{"compound": "amorphous InGaZnO4 quenched at 270 K/ps", "system": "In atom (bonded to 6 O at 2.04 to 2.36 Å), pristine structure from quench run 5", "method": "HSE06 on r²SCAN geometries", "remark": "such values missed their lab check, which had only other elements; a learned potential made the glass", "quadrupole coupling C_Q of ¹¹⁵In [MHz]": -155}